First-principles data

r2SCAN+rVV10 predicts that monoclinic rubidium lithium protactinium selenide Rb₂Li₂PaSe₄ (C2/m, no. 12) has a m_e* of 7.20 m_e.